Computed values

Calculations on the initial uptake of MoCl5 after the inhibitor pyridine (100 Pa; a layer with a one-molecule gap in each cell wherever it stays) on adsorbate-free Mo(110) paired with beta-Si3N4(0001) having 6.0 OH and 6.0 NH per square nanometre (10 Pa precursor partial pressure) with transition-state theory on optB88-vdW//r2SCAN+rVV10 (no better than guessing on published processes) (remark: r2SCAN+rVV10 missed its lab check on sticking probabilities; first steps on ideal surfaces, not a film's selectivity; the slab has a lower form; this approach missed its lab check on selectivity; uptake on Mo(110) may be too high; uptake on hydroxylated Si3N4 may be too high) yield a base-10 logarithm of the Mo(110)-to-hydroxylated-Si3N4 uptake rate ratio at 400 °C of 4.2.